Task: estimate the r2SCAN result for In dopant at the fcc-Cu Σ27[11̄0](115) STGB (1 solute atom per 1.00 nm²) (remark: not checked against measurements).
Answer: segregation energy to the free surface, referenced to a substitutional solute in bulk Cu, most favourable site on either fracture surface (negative favours segregation) -1.37 eV